Calculated properties

DFT-PBEsol gives the (001) surface of PdSe2 (Pa-3) (15.8 Å film) an average nearest-neighbor distance of 2.465 angstrom, a film thickness (nucleus to nucleus) of 13.91 angstrom and a minimum distance between any two atoms of 2.405 angstrom.

DFT-PBEsol predicts that a (110)-oriented surface of zinc telluride (slab thickness = 6.4 Å) has an average nearest-neighbor distance of 2.584 angstrom, a film thickness (nucleus to nucleus) of 4.632 angstrom and a minimum distance between any two atoms of 2.571 angstrom.

PBE+D3 gives SnPbGe2 (P3m1) a theoretical band gap of 0.00 eV.

DFT (LDA) predicts that Cu incorporated on the Ni sublattice (CuNi) (site 6 of 6) in Ti2TaNi6Pt3 (No. 25) (16.7% Cu substitution) has a density of states within about 0.4 eV of the Fermi energy of 0.797 states/eV per atom.